Computed values

When AlN(10-10), with one NH2 on each top Al and one H on each top N, after adsorbing 2.2 HF per nm² (surface unit cell of 0.93 nm²) is calculated with r2SCAN+rVV10 (remark: from a provisional projection), the average ICOHP of the H-N bonds for added H coordinated to 1 N is -9.09 eV and the mean ICOBI per H–N bond, added H with 1 N neighbors is 0.83.